{"compound": "yttrium- and scandium-doped Pca2_1 HfO2 with the two dopants on 6.25% and 6.25% of the cation sites respectively and 3.12% of the O sites vacant for charge compensation", "system": "fully relaxed at zero stress, one Hf28Y2Sc2O62 special quasirandom structure, uniform switching path that exchanges the polar and spacer layers", "method": "r²SCAN+rVV10", "remark": "not checked against measurements", "polarization switching barrier [meV per formula unit]": 45.1, "end-point energy difference of the switching path (final minus initial) at fixed dopant arrangement [meV per formula unit]": 16.7, "spontaneous polarisation along c, taken as half the switched charge [μC/cm²]": 45.4}
{"compound": "the gas-phase reaction CH3NC(CH3)NCO → CH3NCCH2 + NHCO", "method": "optB88-vdW//PBE0-D3(BJ)", "remark": "not checked against measurements", "ΔH_r(T = 298 K) [kJ mol⁻¹]": 113.9}
{"compound": "dissociation of adsorbed IrH(PF3)3 into adsorbed Ir(PF3)3 and H on Ir(111)", "method": "harmonic transition-state theory on rev-vdW-DF2", "remark": "this method missed its lab check on barriers", "log10 k_f(200 °C) in s⁻¹": 12.7, "log10 k_f(300 °C) in s⁻¹": 12.8, "log10 k_f(400 °C) in s⁻¹": 12.9, "log10 of the site-normalized backward rate constant in s⁻¹ at unit coverages, 300 °C": 10.2}
{"compound": "a-InGaZnO4 (cooling rate 270 K/ps)", "system": "O atom (bonded to 1 Ga and 3 Zn; 2.65 Å from the defect) at an O vacancy (charge +2; the missing O was bonded to 1 In, 1 Ga and 2 Zn; nearest metals In at 2.4 Å, Zn at 2.4 Å, Ga at 2.6 Å, Zn at 3.0 Å and Zn at 3.2 Å)", "method": "HSE06 on r²SCAN geometries", "remark": "such values missed their lab check; a learned potential made the glass", "C_Q (e²qQ/h) of ¹⁷O [MHz]": 2.15}